MS0 run on BrCl₃K₂O₂Os in Fmm2, orthorhombic (remark: doubtful) finished: hole mass (harmonic mean over directions) = 2.234 m_e
LDA (VWN) run on GaN₅Y₄ in Immm, orthorhombic finished: calculated smallest direct gap = 0.836 eV
rev-vdW-DF2 run on Zr2CdZn6 in P6/mmm finished: density of states within about 0.2 eV of the Fermi level = 0.508 states/eV per atom
HSE run on AuLa₂Si in Pmmm, orthorhombic finished: bulk modulus = 65 GPa
PET-OMAD-S (machine-learned potential) run on Ga₄InN₅ in Imm2, orthorhombic finished: bulk modulus = 168 GPa
PBEsol+D3(BJ) run on Ga₂In₃P₄Sb in Cm, monoclinic (remark: doubtful: it includes the strain energy of another functional's geometry) finished: formation energy = -0.16 eV per atom
r²SCAN run on CrFe₂Ni in P4/mmm, tetragonal, at 2.5 GPa (remark: doubtful) finished: lattice constant a = 3.543 Å, lattice constant c = 3.657 Å, density = 8.044 g/cm³, mean distance to the nearest neighbour = 2.505 Å, mean distance from the Cr site to its 12 nearest neighbours = 2.532 Å
GGA-PBEsol run on Ga₃N₇Sc₄ in R-3m, rhombohedral finished: elastic Debye temperature = 752.1 K
GGA-PBEsol run on BiInS₄Zn in Imma, orthorhombic finished: bulk modulus = 70 GPa
GGA-PBEsol run on CuGeSiZr in P4/nmm, tetragonal finished: bulk modulus = 135 GPa
LDA run on RhV in Cmmm, orthorhombic, +0.8% axial strain in the [001] direction finished: density of states within about 0.2 eV of the Fermi level = 0.813 states/eV per atom, mean Fermi velocity = 2.761 10⁵ m/s, energy relative to the unstrained cell = 0.766 meV/atom, uniaxial stress, positive in tension = 2.756 GPa
rVV10 run on GaIn₃SSe₃ in Cm, monoclinic, +0.5% axial strain in the [001] direction (remark: doubtful: the gap is so narrow that the bands may be crossed or inverted) finished: calculated smallest direct gap = 0.176 eV